Simulation summary

BH adsorbed on Mo(110) already carrying 10.7 F adatoms per square nanometre, supercell area of 1.12 nm²; rev-vdW-DF2 (remark: the layer rearranges into a higher form than its reference, and a lower one may exist; the layer has a lower arrangement that the search missed); q_ads (Bader) -0.47 e; ΔWF on adsorption 0.16 eV; highest-frequency harmonic mode of the adsorbate 2519 1/cm